DFT results

Cu$_3$In$_2$Sb$_4$ [P3] | r2SCAN+rVV10 | density: 6.52 g/cm³ | energy above competing phases: 53 meV/atom | cohesive energy: 3.24 eV/atom | states at Fermi level: 0.23 per eV per atom
ScHf$_5$Nb$_2$Mn$_{11}$ [Pm] | r²SCAN (remark: the magnetic order is undecided) | largest atomic moment: 3.20 μB | magnetisation: 0.08 T | size of the spin polarisation at Fermi level: 17 %